First-principles data

At the rev-vdW-DF2 level, the reaction RhO(MeCp)* → RhO* + (MeCp)* on Rh(111) (remark: close to its periodic image, so may depend on the cell's size; DFT didn't follow the whole path) shows a Rh–C distance in the transition state, breaking bond of 3.35 Å, an absolute value of the transition-state imaginary frequency, frozen slab of 58 cm-1, a Bader charge on the adsorbate in the transition state (net) of -0.69 e and a ZPE correction to the forward barrier of -0.08 eV.